First-principles data

compound	space group	system	method	remark	result
iridium boride (IrB)	Pnma, #62	(010) surface, 5.7 Å slab	PBEsol	-	DOS near EF (about ±0.4 eV) 0.317 states/eV per atom
W-Pt compound WPt5	Cmmm, #65	neutral V_Pt (site 2 of 3), 36-atom simulation cell	r2SCAN	-	DOS near EF (about ±0.4 eV) 0.802 states/eV per atom
Bi4BaO6Cl2	I4/mmm, #139	neutral V_Bi (site 1 of 2), 26-atom simulation cell	r2SCAN+D3(BJ)	-	DOS near EF (about ±0.4 eV) 0.684 states/eV per atom
Hf-Fe compound HfFe5	F-43m, #216	neutral Hf_Fe (16-fold site), 24-atom simulation cell	N12	-	DOS near EF (about ±0.4 eV) 0.994 states/eV per atom; spin polarization near the Fermi level -26.57 %; total spin magnetic moment of the cell 36.52 Bohr magnetons; largest on-site spin moment 2.706 Bohr magnetons
titanium nickel antimonide (Ti2Ni9Sb)	P4/mmm, #123	Pb_Sb, sublattice concentration 1/4	HSE06	-	DOS near EF (about ±0.4 eV) 0.267 states/eV per atom
calcium rhodium aluminum silicide (Ca2Rh3AlSi4)	P-4m2, #115	neutral Ca_i, 30-atom simulation cell	PBEsol	-	DOS near EF (about ±0.4 eV) 0.435 states/eV per atom
zirconium molybdenum nitride (Zr3Mo3N4)	R32, #155	-	HSEsol	-	DOS near EF (about ±0.4 eV) 0.364 states/eV per atom
Au3Cu	Pmmn	Ag substituting for Au (site 2 of 2), 1 in 24	r2SCAN	-	DOS near EF (about ±0.4 eV) 0.281 states/eV per atom
Y-Ni-Zn compound YNi4Zn8	C2/m, #12	-	r2SCAN+rVV10	-	DOS near EF (about ±0.4 eV) 0.490 states/eV per atom
Nb2Sn4S6Se5Cl	Cm	close pair	HSE06+D3(BJ)	doubtful: the average over energy may be far from the value at the Fermi level itself, and can even change the other way	DOS near EF (about ±0.4 eV) 0.081 states/eV per atom
Hf-Ru-In compound HfRu2In	P4/mmm, #123	neutral In_Hf, 32-atom simulation cell	AM05	-	DOS near EF (about ±0.4 eV) 0.742 states/eV per atom
Pt9In2Bi	P4/mmm	neutral Pt-on-In antisite, 24-atom cell	PBEsol	-	DOS near EF (about ±0.4 eV) 0.818 states/eV per atom
W2NbS4Te2	P1, #1	-	r2SCAN+rVV10	-	DOS near EF (about ±0.4 eV) 0.391 states/eV per atom
hafnium cobalt arsenide (HfCo6As4)	P-6m2, #187	neutral V_As (9-fold site), 33-atom simulation cell	r2SCAN	-	DOS near EF (about ±0.4 eV) 0.557 states/eV per atom; spin polarization near the Fermi level 3.20 %; total spin magnetic moment of the cell 10.79 Bohr magnetons; largest on-site spin moment 1.085 Bohr magnetons
hafnium titanium nitride (HfTi2N3)	P4/nmm, #129	-	LDA	-	DOS near EF (about ±0.4 eV) 0.389 states/eV per atom
Fe2Cu2Ba3O5Se2	Fmmm, #69	Zn_Cu, sublattice concentration 1/4	PBEsol	not the ground state; doubtful: it relaxed to a cell whose proportions differ from the given one's by over 8%	DOS near EF (about ±0.4 eV) 0.304 states/eV per atom; spin polarization near the Fermi level -45.66 %; total spin magnetic moment of the cell 15.9 Bohr magnetons; largest on-site spin moment 3.141 Bohr magnetons
Li-Pd compound LiPd2	Fd-3m, #227	-	r2SCAN	-	DOS near EF (about ±0.4 eV) 0.425 states/eV per atom
V-Ni-Pd compound V4NiPd2	Cmmm, #65	-	r2SCAN+rVV10	-	DOS near EF (about ±0.4 eV) 1.049 states/eV per atom; excess enthalpy over a mechanical mixture of P6/mmm V4Ni3 and P6/mmm V4Pd3 3.27 meV atom⁻¹
TaHf3SiGe	Aem2, #39	-	PBEsol	-	DOS near EF (about ±0.4 eV) 0.410 states/eV per atom; G_VRH 110.7 GPa; Young's modulus E in the Hill approximation 270.7 GPa; νH 0.223; polycrystalline longitudinal elastic wave velocity vl 4.937 km/s; S-wave velocity of the polycrystalline material 2.948 km/s
Y-Cu-Zn-Al compound Y2Cu3Zn4Al	P-4m2, #115	Si_Al, sublattice concentration 1/4	HSEsol	-	DOS near EF (about ±0.4 eV) 0.420 states/eV per atom
titanium tantalum carbide (TiTa5C3)	R3, #146	-	HSE06	-	DOS near EF (about ±0.4 eV) 0.295 states/eV per atom
In5N2PAs2	Imm2	neutral In vacancy (next to 2 As and 2 P), 30-atom cell	vdW-DF2	-	DOS near EF (about ±0.4 eV) 0.295 states/eV per atom
thallium cadmium antimonide (TlCdSb)	Pnma, #62	neutral Cd_Tl, 24-atom simulation cell	OFR2	-	DOS near EF (about ±0.4 eV) 0.182 states/eV per atom
La-Rh-In-Sn compound La2Rh4InSn3	P-4m2, #115	-	SG4	-	DOS near EF (about ±0.4 eV) 0.733 states/eV per atom
FeZn2Al6	P31m	Cd substituting for Zn, 1 in 12	HSE06	-	DOS near EF (about ±0.4 eV) 0.304 states/eV per atom
titanium silicide (TiSi2)	P3212, #153	Bi_Ti, sublattice concentration 1/9	BEEF-vdW	-	DOS near EF (about ±0.4 eV) 0.423 states/eV per atom
chromium platinum palladium phosphide (CrPt4PdP)	P4/mmm, #123	neutral Pd_P, 28-atom simulation cell	r2SCAN	-	DOS near EF (about ±0.4 eV) 0.731 states/eV per atom; spin polarization near the Fermi level 47.18 %; total spin magnetic moment of the cell 11.84 Bohr magnetons; largest on-site spin moment 3.172 Bohr magnetons
B2 PdAl	Pm-3m	Ge substituting for Pd, 1 in 16	PBEsol	-	DOS near EF (about ±0.4 eV) 0.302 states/eV per atom
Mg-Sn compound Mg5Sn2	Ibam, #72	-	HSE06	-	DOS near EF (about ±0.4 eV) 0.340 states/eV per atom
Ba-Sr-Ag compound Ba2SrAg6	P-31m, #162	neutral C_i, 27-atom simulation cell	r2SCAN	-	DOS near EF (about ±0.4 eV) 0.403 states/eV per atom
AuInSn	P42/mmc	Mg substituting for Sn, 1 in 8	HSE12s	-	DOS near EF (about ±0.4 eV) 0.322 states/eV per atom
MgCuO2	Cmme	Ag substituting for Cu, 1 in 8	HSE06	doubtful: the cells may differ in a second way, such as a distortion that only some of them made, so their differences needn't come from the stated change	DOS near EF (about ±0.4 eV) 0.077 states/eV per atom